First-principles data

Formula & Space group & Theory & Remark & Result \\
\hline
Ba2NbO6Ti & Fm-3m, No. 225 & MACE-MPA-0 (machine-learned potential) & - & Hill-averaged shear modulus G_H 87.38 GPa; E_Hill 220.9 GPa; Γ-point frequency of the computational cell's topmost phonon branch 607.6 cm^-1; ν (Hill average) 0.264; polycrystalline P-wave velocity 6.656 km/s; v_t (polycrystal) 3.767 km/s \\
IrNiSi2 & Pmc2_1, No. 26 & PET-OMat-S (machine-learned potential) & - & Hill-averaged shear modulus G_H 81.88 GPa; E_Hill 214.1 GPa \\
La2YScO6 & Pm & DFT (PBE) & - & Hill-averaged shear modulus G_H 32.05 GPa; E_Hill 82.27 GPa; Γ-point frequency of the computational cell's topmost phonon branch 566.1 cm^-1; ν (Hill average) 0.283; polycrystalline P-wave velocity 4.592 km/s; v_t (polycrystal) 2.525 km/s \\
La2BiAlO6 & R-3 & MACE-MPA-0 (machine-learned potential) & - & Hill-averaged shear modulus G_H 36.62 GPa; E_Hill 100.3 GPa; elastic modulus C11 233.7 GPa; elastic modulus C12 116.6 GPa; elastic modulus C13 69.80 GPa; elastic modulus C33 194.2 GPa \\
MgZnGe2O6 & C2/c & MACE-MPA-0 (machine-learned potential) & - & Hill-averaged shear modulus G_H 40.08 GPa; E_Hill 100.4 GPa; Γ-point frequency of the computational cell's topmost phonon branch 794.7 cm^-1; mixing enthalpy with respect to C2/c MgGeO3 and C2/c ZnGeO3 -3.047 meV atom⁻¹; ν (Hill average) 0.252; polycrystalline P-wave velocity 5.154 km/s \\
ordered In0.6Al0.4As0.4Sb0.6 & Imm2, No. 44 & DFT (PBE) & doubtful & Hill-averaged shear modulus G_H 24.82 GPa; E_Hill 63.06 GPa; ν (Hill average) 0.271; empirical-model Hv 3.747 GPa; polycrystalline P-wave velocity 4.021 km/s; v_t (polycrystal) 2.255 km/s \\
Hf2S5SeZr & Cm, No. 8 & PET-OMat-S+D3(BJ) (machine-learned potential) & - & Hill-averaged shear modulus G_H 27.66 GPa; E_Hill 67.51 GPa \\
In2TeSe & P4/mmm & PET-MAD-S 1.6 (machine-learned potential) & - & Hill-averaged shear modulus G_H 19.52 GPa; E_Hill 51.25 GPa; mixing enthalpy with respect to Fm-3m InTe and Fm-3m InSe 24.23 meV atom⁻¹; ν (Hill average) 0.313; polycrystalline P-wave velocity 3.311 km/s; v_t (polycrystal) 1.727 km/s \\
ordered Al0.25In0.25Ga0.5Sb0.25As0.75 & Pm, No. 6 & PET-MAD-S 1.6 (machine-learned potential) & - & Hill-averaged shear modulus G_H 33.05 GPa; E_Hill 83.57 GPa; Γ-point frequency of the computational cell's topmost phonon branch 347.4 cm^-1; mixing enthalpy with respect to Pm AlInGa2Sb4 and Pm AlInGa2As4 0.945 meV atom⁻¹ \\
AlAs2GaIn4Sb4 & Cm, No. 8 & PET-OMat-S (machine-learned potential) & - & Hill-averaged shear modulus G_H 22.85 GPa; E_Hill 58.24 GPa; Γ-point frequency of the computational cell's topmost phonon branch 284.0 cm^-1; mixing enthalpy with respect to Imm2 In2AlAsSb2 and Imm2 In2GaAsSb2 0.179 meV atom⁻¹ \\
S5Se & P1, No. 1 & MACE-MPA-0+D3(BJ) (machine-learned potential) & doubtful: it relaxed to a cell whose proportions differ from the given one's by over 8% & Hill-averaged shear modulus G_H 4.11 GPa; E_Hill 11.07 GPa; ΔE_mix vs. P3121 Se and P3121 S 16.44 meV atom⁻¹; ν (Hill average) 0.346; polycrystalline P-wave velocity 2.683 km/s; v_t (polycrystal) 1.302 km/s \\
ordered Al0.625In0.375P0.5As0.5 & P1, No. 1 & PET-OMAD-S+D3(BJ) (machine-learned potential) & - & Hill-averaged shear modulus G_H 32.82 GPa; E_Hill 85.71 GPa; Γ-point frequency of the computational cell's topmost phonon branch 428.0 cm^-1; mixing enthalpy with respect to Cm In2PAs and Cm Al2PAs 11.14 meV atom⁻¹; ν (Hill average) 0.306; empirical-model Hv 4.955 GPa \\
Al2CHf6N & C2/m, No. 12 & PET-OMAD-S (machine-learned potential) & - & Hill-averaged shear modulus G_H 80.85 GPa; E_Hill 201.9 GPa; Γ-point frequency of the computational cell's topmost phonon branch 589.8 cm^-1; mixing enthalpy with respect to Cmcm Hf3AlN and Cmcm Hf3AlC -1.191 meV atom⁻¹; ν (Hill average) 0.249; polycrystalline P-wave velocity 4.596 km/s \\
CoCuNi & P3m1, No. 156 & MACE-MPA-0 (machine-learned potential) & - & Hill-averaged shear modulus G_H 80.06 GPa; E_Hill 207.9 GPa; elastic modulus C11 303.9 GPa; elastic modulus C12 122.9 GPa; elastic modulus C13 90.79 GPa; elastic modulus C33 333.2 GPa \\
CrSi4W & Cmmm, No. 65 & PET-OMat-S (machine-learned potential) & - & Hill-averaged shear modulus G_H 162.2 GPa; E_Hill 385.7 GPa; ν (Hill average) 0.189; polycrystalline P-wave velocity 7.533 km/s; v_t (polycrystal) 4.663 km/s; Debye temperature from elastic wave velocities 652.4 K \\
RuGe & Pm-3m & DFT (r2SCAN) & - & Hill-averaged shear modulus G_H 75.73 GPa; E_Hill 204.9 GPa; elastic modulus C11 431.0 GPa; elastic modulus C12 132.0 GPa; elastic modulus C44 46.25 GPa; ν (Hill average) 0.353 \\
KNaBaSnO4 & P-1 & MACE-MPA-0 (machine-learned potential) & - & Hill-averaged shear modulus G_H 28.31 GPa; E_Hill 69.72 GPa; Γ-point frequency of the computational cell's topmost phonon branch 489.0 cm^-1; mixing enthalpy with respect to C2/m K2BaSnO4 and C2/m Na2BaSnO4 15.47 meV atom⁻¹ \\
As3BiNi4P4 & P1, No. 1 & PET-OMat-S (machine-learned potential) & - & Hill-averaged shear modulus G_H 52.31 GPa; E_Hill 136.1 GPa; Γ-point frequency of the computational cell's topmost phonon branch 375.7 cm^-1; mixing enthalpy with respect to Pca21 NiAsP and Pca21 NiBiP 34.77 meV atom⁻¹ \\
MoSeTe & P-6m2, No. 187 & rev-vdW-DF2 & - & Hill-averaged shear modulus G_H 33.40 GPa; E_Hill 80.43 GPa; elastic modulus C11 151.4 GPa; elastic modulus C12 35.86 GPa \\
ordered HgTe0.5S0.5 & P-4m2, No. 115 & DFT-LDA & - & Hill-averaged shear modulus G_H 11.56 GPa; E_Hill 32.38 GPa; mixing enthalpy with respect to F-43m HgTe and F-43m HgS 31.91 meV atom⁻¹; ν (Hill average) 0.401; polycrystalline P-wave velocity 2.957 km/s; v_t (polycrystal) 1.202 km/s \\
In2PSb & R3m & MACE-MPA-0 (machine-learned potential) & - & Hill-averaged shear modulus G_H 18.27 GPa; E_Hill 48.64 GPa; elastic modulus C11 80.55 GPa; elastic modulus C12 36.45 GPa; elastic modulus C13 30.99 GPa; elastic modulus C33 74.43 GPa \\
S4SnZr & P2/m, No. 10 & SevenNet-0+D3(BJ) (machine-learned potential) & - & Hill-averaged shear modulus G_H 17.68 GPa; E_Hill 45.23 GPa; ν (Hill average) 0.279 \\
AsI3 & R-3, No. 148 & PET-OMAD-S+D3(BJ) (machine-learned potential) & - & Hill-averaged shear modulus G_H 13.07 GPa; E_Hill 32.56 GPa; elastic modulus C11 45.77 GPa; elastic modulus C12 11.15 GPa; elastic modulus C13 11.38 GPa; elastic modulus C33 34.20 GPa \\
Cl6CsSnTl & F-43m, No. 216 & DFT-LDA & - & Hill-averaged shear modulus G_H 14.60 GPa; E_Hill 37.77 GPa; Γ-point frequency of the computational cell's topmost phonon branch 308.4 cm^-1; ν (Hill average) 0.294; polycrystalline P-wave velocity 3.208 km/s; v_t (polycrystal) 1.733 km/s \\